Formula & System & Functional & Remark & E$_{seg}$^FS, substitutional solute from bulk Al$_3$Sc to the Al$_3$Sc fracture surface (negative = bound) [eV] \\
\hline
S_Al at the CSL interface between Al$_3$Sc(111) and wurtzite AlN(000-1) with N termination of the AlN & A = 1.16 nm² per solute, coincidence lattice of 4:13 surface meshes, azimuthal rotation 13.9°, AlN strained by 3.2% and 3.2% & r2SCAN & not checked against measurements; an idealized interface, with no sites tried inside the AlN; the conductor would break within itself first; the fracture surfaces are metastable & -3.22 \\